crystal & symmetry & method & volume [Å³ per atom] \\
\hline
monoclinic SSe$_2$Te$_5$Zn$_8$ & Pm & PET-MAD-S 1.6 (machine-learned potential) & 25.8 \\
trigonal AlBN$_2$ & P3m1 & r2SCAN & 8.2 \\